ordered Mg$_{0.5}$Zn$_{0.5}$SnAs$_{2}$ in I-4, no. 82
functional: r²SCAN+rVV10
density ρ: 4.98 g/cc
decomposition energy ΔE$_{d}$ (compound minus competing phases): 8 meV per atom
E$_{coh}$: 3.15 eV/atom

V3Ru4Si in Im-3m
functional: r2SCAN
density ρ: 9.24 g/cc
decomposition energy ΔE$_{d}$ (compound minus competing phases): 35 meV per atom
E$_{coh}$: 5.94 eV/atom
N(E$_{F}$): 0.79 per eV per atom